MACE-MPA-0+D3(BJ) (machine-learned potential) predicts that Cd4Zn4Se7Te (P3m1) has a bulk modulus of 51 GPa.
r2SCAN meta-GGA gives tetragonal Ca2ScAg4Ge3 (P-4m2, No. 115) a bulk modulus of 71 GPa.